Calculated properties

Pd3B2 (R-3c) was studied in r²SCAN, where its density equals 9.51 g/cm³, its energy above competing phases equals 103 meV/atom, its cohesive energy equals 5.08 eV/atom and its states at Fermi level equals 0.17 per eV per atom.
Within r²SCAN, Ga2WN4 (R-3) is found to have a magnetic moment of 0.0 μB/atom.